Computed values

When Mg2TeO5 in C2/c is calculated with DFT-r2SCAN, the bulk modulus B_0 is 140 GPa.
When V3Fe in #223 is calculated with DFT-r2SCAN, the bulk modulus B_0 is 182 GPa.